Relaxed structures from a DFT study of AlCl3 adsorbed on Al/Rh-terminated RhAl(110) precovered with 5.9 Cl per nm²

They can include metastable forms and reference structures, such as a clean host or a free molecule. Learned potentials proposed many of the starting structures, and made any amorphous part.

A slab (Al33Cl9Rh32), relaxed in rev-vdW-DF2 with the first 32 atoms held:
74
Lattice="10.3569 0 0 -3.4523 9.7646 0 0 0 27.5" pbc="T T F"
Rh 0.863 1.221 6
Al 3.452 1.221 6
Rh 6.042 1.221 6
Al 8.631 1.221 6
Al 0 3.662 6
Rh 2.589 3.662 6
Al 5.178 3.662 6
Rh 7.768 3.662 6
Rh -0.863 6.103 6
Al 1.726 6.103 6
Rh 4.315 6.103 6
Al 6.905 6.103 6
Al -1.726 8.544 6
Rh 0.863 8.544 6
Al 3.452 8.544 6
Rh 6.042 8.544 6
Al 0 0 8.114
Rh 2.589 0 8.114
Al 5.178 0 8.114
Rh 7.768 0 8.114
Rh -0.863 2.441 8.114
Al 1.726 2.441 8.114
Rh 4.315 2.441 8.114
Al 6.905 2.441 8.114
Al -1.726 4.882 8.114
Rh 0.863 4.882 8.114
Al 3.452 4.882 8.114
Rh 6.042 4.882 8.114
Rh -2.589 7.324 8.114
Al 0 7.324 8.114
Rh 2.589 7.324 8.114
Al 5.179 7.324 8.114
Rh 0.893 1.206 10.217
Al 3.446 1.193 10.235
Rh 6.026 1.228 10.187
Al 8.626 1.215 10.185
Al -0.007 3.661 10.212
Rh 2.587 3.666 10.196
Al 5.182 3.675 10.199
Rh 7.765 3.662 10.184
Rh -0.866 6.117 10.187
Al 1.704 6.108 10.242
Rh 4.304 6.106 10.225
Al 6.898 6.105 10.204
Rh 6.037 8.546 10.216
Rh 0.856 8.56 10.224
Al -1.698 8.536 10.263
Al 3.438 8.558 10.257
Rh 9.419 2.436 12.136
Rh 7.755 0.095 12.204
Rh 4.279 2.434 12.228
Rh 0.74 4.896 12.2
Rh 5.96 4.922 12.175
Rh 7.785 7.25 12.203
Rh 2.468 7.362 12.227
Rh 2.608 0.009 12.337
Al 1.746 2.464 12.435
Al 6.826 2.48 12.415
Al 8.589 4.856 12.442
Al -3.395 9.723 12.381
Al 3.436 4.848 12.526
Al 5.082 7.356 12.499
Al 5.23 0.009 12.614
Al -0.058 7.312 12.86
Cl 9.259 0.776 14.213
Cl 1.074 3.572 14.326
Cl 7.211 4.024 14.293
Cl 6.469 7.39 14.336
Cl 3.256 6.263 14.352
Al 4.043 1.826 14.611
Cl 2.297 0.402 14.811
Cl 5.611 0.201 14.998
Cl -0.208 6.884 14.983
Cl 4.16 3.172 16.237

A slab (Al33Cl9Rh32), relaxed in rev-vdW-DF2 with the first 32 atoms held:
74
Lattice="10.3569 0 0 -3.4523 9.7646 0 0 0 27.5" pbc="T T F"
Rh 0.863 1.221 6
Al 3.452 1.221 6
Rh 6.042 1.221 6
Al 8.631 1.221 6
Al 0 3.662 6
Rh 2.589 3.662 6
Al 5.178 3.662 6
Rh 7.768 3.662 6
Rh -0.863 6.103 6
Al 1.726 6.103 6
Rh 4.315 6.103 6
Al 6.905 6.103 6
Al -1.726 8.544 6
Rh 0.863 8.544 6
Al 3.452 8.544 6
Rh 6.042 8.544 6
Al 0 0 8.114
Rh 2.589 0 8.114
Al 5.178 0 8.114
Rh 7.768 0 8.114
Rh -0.863 2.441 8.114
Al 1.726 2.441 8.114
Rh 4.315 2.441 8.114
Al 6.905 2.441 8.114
Al -1.726 4.882 8.114
Rh 0.863 4.882 8.114
Al 3.452 4.882 8.114
Rh 6.042 4.882 8.114
Rh -2.589 7.324 8.114
Al 0 7.324 8.114
Rh 2.589 7.324 8.114
Al 5.179 7.324 8.114
Rh 0.857 1.224 10.207
Al 3.445 1.205 10.222
Rh 6.051 1.209 10.241
Al 8.621 1.227 10.246
Rh 2.605 3.65 10.178
Al 5.173 3.646 10.22
Al 0.005 3.671 10.19
Rh 7.764 3.659 10.189
Rh -0.867 6.114 10.182
Al 1.74 6.126 10.202
Rh 4.291 6.119 10.229
Al 6.893 6.1 10.212
Al -1.743 8.546 10.2
Rh 0.875 8.549 10.213
Rh 6.006 8.562 10.225
Al 3.448 8.552 10.32
Rh 0.856 4.961 12.113
Rh 4.194 2.441 12.219
Rh -0.886 2.551 12.19
Rh 5.953 4.91 12.189
Rh 7.692 7.346 12.16
Rh -0.895 9.693 12.199
Al 10.294 0.047 12.43
Rh 7.766 0.06 12.378
Al 1.707 2.466 12.441
Al 6.908 2.486 12.444
Al 3.471 4.83 12.411
Al 8.604 4.911 12.418
Al -0.046 7.33 12.439
Rh 2.535 7.407 12.424
Al 5.135 0.004 12.495
Al 5.177 7.305 12.548
Cl 0.449 2.841 14.341
Cl 6.731 3.833 14.335
Cl 2.413 5.584 14.295
Cl -1.302 6.327 14.306
Cl -2.288 9.515 14.329
Cl 4.552 1.229 14.374
Al 3.437 8.407 14.652
Cl 7.964 0.591 14.84
Cl 5.272 7.146 14.998
Cl 2.082 8.28 16.275

A slab (Al33Cl9Rh32), relaxed in rev-vdW-DF2 with the first 32 atoms held:
74
Lattice="10.3569 0 0 -3.4523 9.7646 0 0 0 27.5" pbc="T T F"
Rh 0.863 1.221 6
Al 3.452 1.221 6
Rh 6.042 1.221 6
Al 8.631 1.221 6
Al 0 3.662 6
Rh 2.589 3.662 6
Al 5.178 3.662 6
Rh 7.768 3.662 6
Rh -0.863 6.103 6
Al 1.726 6.103 6
Rh 4.315 6.103 6
Al 6.905 6.103 6
Al -1.726 8.544 6
Rh 0.863 8.544 6
Al 3.452 8.544 6
Rh 6.042 8.544 6
Al 0 0 8.114
Rh 2.589 0 8.114
Al 5.178 0 8.114
Rh 7.768 0 8.114
Rh -0.863 2.441 8.114
Al 1.726 2.441 8.114
Rh 4.315 2.441 8.114
Al 6.905 2.441 8.114
Al -1.726 4.882 8.114
Rh 0.863 4.882 8.114
Al 3.452 4.882 8.114
Rh 6.042 4.882 8.114
Rh -2.589 7.324 8.114
Al 0 7.324 8.114
Rh 2.589 7.324 8.114
Al 5.179 7.324 8.114
Rh 0.858 1.228 10.233
Al 3.446 1.193 10.222
Rh 6.046 1.218 10.188
Al 8.621 1.238 10.249
Rh 2.603 3.643 10.184
Al 0.018 3.663 10.227
Al 5.189 3.661 10.203
Rh 7.767 3.659 10.201
Rh -0.848 6.093 10.217
Al 1.729 6.099 10.21
Rh 4.319 6.111 10.206
Al 6.908 6.098 10.216
Al -1.744 8.542 10.222
Al 3.45 8.548 10.224
Rh 6.046 8.548 10.22
Rh 0.847 8.561 10.202
Rh 7.671 0.043 12.226
Rh 4.334 2.409 12.233
Rh -0.883 2.533 12.236
Rh 6.071 4.821 12.183
Rh 0.939 4.88 12.218
Rh 2.607 7.293 12.173
Rh 7.686 7.308 12.199
Rh -0.85 9.686 12.232
Al 10.287 0.027 12.448
Al 3.488 4.827 12.423
Al -0.028 7.339 12.389
Al 1.838 2.418 12.476
Al -1.722 4.875 12.45
Al 5.151 7.331 12.578
Al 1.692 9.76 12.612
Al 6.921 2.436 12.671
Cl 1.136 6.562 14.236
Cl 0.494 2.943 14.29
Cl 4.756 5.471 14.323
Cl -2.193 9.586 14.329
Cl 8.226 6.015 14.378
Cl 4.862 8.808 14.403
Al 4.635 2.118 14.666
Cl 1.46 9.669 15.028
Cl 6.835 2.641 15.064
Cl 3.442 2.859 16.249

A slab (Al33Cl9Rh32), relaxed in rev-vdW-DF2 with the first 32 atoms held:
74
Lattice="10.3569 0 0 -3.4523 9.7646 0 0 0 27.5" pbc="T T F"
Rh 0.863 1.221 6
Al 3.452 1.221 6
Rh 6.042 1.221 6
Al 8.631 1.221 6
Al 0 3.662 6
Rh 2.589 3.662 6
Al 5.178 3.662 6
Rh 7.768 3.662 6
Rh -0.863 6.103 6
Al 1.726 6.103 6
Rh 4.315 6.103 6
Al 6.905 6.103 6
Al -1.726 8.544 6
Rh 0.863 8.544 6
Al 3.452 8.544 6
Rh 6.042 8.544 6
Al 0 0 8.114
Rh 2.589 0 8.114
Al 5.178 0 8.114
Rh 7.768 0 8.114
Rh -0.863 2.441 8.114
Al 1.726 2.441 8.114
Rh 4.315 2.441 8.114
Al 6.905 2.441 8.114
Al -1.726 4.882 8.114
Rh 0.863 4.882 8.114
Al 3.452 4.882 8.114
Rh 6.042 4.882 8.114
Rh -2.589 7.324 8.114
Al 0 7.324 8.114
Rh 2.589 7.324 8.114
Al 5.179 7.324 8.114
Rh 0.873 1.217 10.219
Al 3.446 1.224 10.204
Rh 6.023 1.235 10.202
Al 8.632 1.216 10.205
Al -0.007 3.665 10.232
Rh 2.571 3.685 10.215
Al 5.184 3.665 10.248
Rh 7.769 3.671 10.215
Rh -0.88 6.115 10.187
Al 1.724 6.093 10.214
Rh 4.348 6.082 10.235
Al 6.887 6.086 10.234
Rh 0.88 8.534 10.2
Al 3.447 8.534 10.229
Rh 6.037 8.545 10.191
Al -1.721 8.555 10.199
Rh 2.536 0.026 12.178
Rh 4.324 2.381 12.198
Rh 9.416 2.441 12.19
Rh 0.865 4.835 12.214
Rh 2.514 7.309 12.196
Rh 7.744 7.304 12.231
Rh 4.354 9.741 12.171
Rh 6.052 4.884 12.334
Al -0.06 7.333 12.429
Al 1.696 2.431 12.549
Al 6.872 2.437 12.459
Al 3.502 4.843 12.463
Al -1.732 4.919 12.474
Al 5.167 7.377 12.543
Al -3.43 9.712 12.523
Al 1.742 9.738 12.513
Cl 6.728 0.969 14.344
Cl 2.785 5.952 14.324
Cl 0.269 8.906 14.292
Cl -0.151 1.33 14.374
Cl 3.094 2.588 14.403
Cl -0.462 4.832 14.396
Al 7.235 6.837 14.617
Cl 6.355 4.736 14.832
Cl 5.25 7.882 14.94
Cl -1.997 7.316 16.347

A slab (Al33Cl9Rh32), relaxed in rev-vdW-DF2 with the first 32 atoms held:
74
Lattice="10.3569 0 0 -3.4523 9.7646 0 0 0 27.5" pbc="T T F"
Rh 0.863 1.221 6
Al 3.452 1.221 6
Rh 6.042 1.221 6
Al 8.631 1.221 6
Al 0 3.662 6
Rh 2.589 3.662 6
Al 5.178 3.662 6
Rh 7.768 3.662 6
Rh -0.863 6.103 6
Al 1.726 6.103 6
Rh 4.315 6.103 6
Al 6.905 6.103 6
Al -1.726 8.544 6
Rh 0.863 8.544 6
Al 3.452 8.544 6
Rh 6.042 8.544 6
Al 0 0 8.114
Rh 2.589 0 8.114
Al 5.178 0 8.114
Rh 7.768 0 8.114
Rh -0.863 2.441 8.114
Al 1.726 2.441 8.114
Rh 4.315 2.441 8.114
Al 6.905 2.441 8.114
Al -1.726 4.882 8.114
Rh 0.863 4.882 8.114
Al 3.452 4.882 8.114
Rh 6.042 4.882 8.114
Rh -2.589 7.324 8.114
Al 0 7.324 8.114
Rh 2.589 7.324 8.114
Al 5.179 7.324 8.114
Rh 0.861 1.218 10.212
Al 3.451 1.225 10.188
Rh 6.042 1.222 10.196
Al 8.636 1.21 10.201
Al -0.009 3.663 10.224
Rh 2.579 3.674 10.192
Rh 7.774 3.671 10.208
Rh -0.871 6.109 10.201
Al 1.731 6.09 10.226
Rh 4.34 6.087 10.221
Al 6.89 6.089 10.24
Rh 0.861 8.53 10.205
Al 3.459 8.53 10.224
Rh 6.056 8.538 10.197
Al -1.709 8.561 10.218
Al 5.175 3.673 10.263
Rh 2.687 0.014 12.199
Rh 4.312 2.395 12.175
Rh 9.418 2.419 12.191
Rh 0.92 4.802 12.199
Rh 2.677 7.229 12.185
Rh -2.58 7.298 12.246
Rh 4.376 9.721 12.161
Rh 6.074 4.884 12.323
Al 1.704 2.449 12.415
Al 6.879 2.439 12.412
Al 1.78 9.69 12.447
Al -1.697 4.897 12.506
Al -0.042 7.335 12.504
Al -3.366 9.677 12.503
Al 5.181 7.336 12.61
Al 3.492 4.841 12.778
Cl 2.798 1.489 14.244
Cl 6.506 0.974 14.283
Cl 9.914 1.19 14.337
Cl 1.39 7.829 14.297
Cl -0.33 4.848 14.367
Al 7.295 6.919 14.631
Cl 6.653 4.735 14.812
Cl 3.216 4.758 14.926
Cl 5.188 7.709 14.992
Cl -1.871 7.569 16.251

A slab (Al33Cl9Rh32), relaxed in rev-vdW-DF2 with the first 32 atoms held:
74
Lattice="10.3569 0 0 -3.4523 9.7646 0 0 0 27.5" pbc="T T F"
Rh 0.863 1.221 6
Al 3.452 1.221 6
Rh 6.042 1.221 6
Al 8.631 1.221 6
Al 0 3.662 6
Rh 2.589 3.662 6
Al 5.178 3.662 6
Rh 7.768 3.662 6
Rh -0.863 6.103 6
Al 1.726 6.103 6
Rh 4.315 6.103 6
Al 6.905 6.103 6
Al -1.726 8.544 6
Rh 0.863 8.544 6
Al 3.452 8.544 6
Rh 6.042 8.544 6
Al 0 0 8.114
Rh 2.589 0 8.114
Al 5.178 0 8.114
Rh 7.768 0 8.114
Rh -0.863 2.441 8.114
Al 1.726 2.441 8.114
Rh 4.315 2.441 8.114
Al 6.905 2.441 8.114
Al -1.726 4.882 8.114
Rh 0.863 4.882 8.114
Al 3.452 4.882 8.114
Rh 6.042 4.882 8.114
Rh -2.589 7.324 8.114
Al 0 7.324 8.114
Rh 2.589 7.324 8.114
Al 5.179 7.324 8.114
Rh 0.864 1.22 10.2
Al 3.45 1.214 10.196
Rh 6.043 1.218 10.202
Al 8.634 1.23 10.202
Al -0.014 3.678 10.226
Rh 2.564 3.681 10.198
Al 5.183 3.661 10.218
Rh 7.756 3.679 10.206
Rh -0.889 6.118 10.219
Al 1.72 6.117 10.216
Rh 4.341 6.087 10.216
Al -1.737 8.538 10.25
Rh 0.863 8.539 10.201
Al 3.451 8.536 10.202
Rh 6.047 8.532 10.208
Al 6.903 6.1 10.287
Rh 4.285 2.427 12.148
Rh 4.364 9.741 12.148
Rh 2.511 0.083 12.209
Rh 9.416 2.495 12.196
Rh 0.775 4.981 12.212
Rh 2.545 7.39 12.189
Rh 6.01 4.841 12.326
Rh 7.738 7.345 12.335
Al 6.879 2.435 12.418
Al 1.695 2.48 12.41
Al 3.421 4.884 12.355
Al -0.011 0.039 12.473
Al 5.158 0.014 12.494
Al 5.16 7.308 12.483
Al -0.011 7.387 12.463
Al 8.616 4.896 12.558
Cl 6.634 1.049 14.322
Cl 2.117 4.144 14.263
Cl 0.164 9.048 14.348
Cl -0.147 1.377 14.38
Cl 3.823 7.301 14.384
Cl 5.683 4.512 14.821
Cl 7.434 7.643 14.893
Cl -1.285 4.662 15.133
Al 7.264 5.664 15.812
Cl 6.982 5.761 17.88

A slab (Al32Cl6Rh32), relaxed in rev-vdW-DF2 with the first 32 atoms held:
70
Lattice="10.3569 0 0 -3.4523 9.7646 0 0 0 27.5" pbc="T T F"
Rh 0.863 1.221 6
Al 3.452 1.221 6
Rh 6.042 1.221 6
Al 8.631 1.221 6
Al 0 3.662 6
Rh 2.589 3.662 6
Al 5.178 3.662 6
Rh 7.768 3.662 6
Rh -0.863 6.103 6
Al 1.726 6.103 6
Rh 4.315 6.103 6
Al 6.905 6.103 6
Al -1.726 8.544 6
Rh 0.863 8.544 6
Al 3.452 8.544 6
Rh 6.042 8.544 6
Al 0 0 8.114
Rh 2.589 0 8.114
Al 5.178 0 8.114
Rh 7.768 0 8.114
Rh -0.863 2.441 8.114
Al 1.726 2.441 8.114
Rh 4.315 2.441 8.114
Al 6.905 2.441 8.114
Al -1.726 4.882 8.114
Rh 0.863 4.882 8.114
Al 3.452 4.882 8.114
Rh 6.042 4.882 8.114
Rh -2.589 7.324 8.114
Al 0 7.324 8.114
Rh 2.589 7.324 8.114
Al 5.179 7.324 8.114
Rh 0.863 1.221 10.204
Al 3.47 1.22 10.246
Rh 6.041 1.221 10.187
Al 8.613 1.222 10.246
Al 0.003 3.654 10.201
Rh 2.609 3.651 10.229
Al 5.186 3.675 10.236
Rh 7.773 3.668 10.199
Rh -0.863 6.103 10.198
Al 1.712 6.09 10.234
Rh 4.315 6.103 10.204
Al 6.919 6.116 10.234
Rh 0.857 8.538 10.199
Al 3.445 8.531 10.236
Al -1.729 8.552 10.202
Rh 6.021 8.555 10.229
Rh 9.465 2.495 12.217
Rh 0.807 4.837 12.201
Rh 6.027 4.966 12.226
Rh 2.604 7.24 12.227
Rh -2.532 7.369 12.201
Rh -0.835 9.711 12.217
Rh 7.643 0.001 12.282
Rh 4.44 2.441 12.282
Al 5.125 0 12.378
Al 10.276 0.067 12.361
Al 1.807 2.375 12.361
Al 6.957 2.441 12.378
Al -1.737 4.913 12.476
Al 3.448 4.889 12.477
Al 0.012 7.293 12.477
Al 5.183 7.316 12.476
Cl 0.607 3 14.245
Cl -2.333 9.205 14.246
Cl 3.872 3.697 14.408
Cl 7.404 4.862 14.428
Cl 1.229 7.351 14.43
Cl 4.759 8.509 14.407
